DFT results

Within HSE06, Rb2K2BeAs2 in R-3m is found to have a calculated Eg^dir of 1.60 eV. Within LDA, the niobium telluride NbTe in Fm-3m is found to have a V/N of 21.8 Å³ per atom.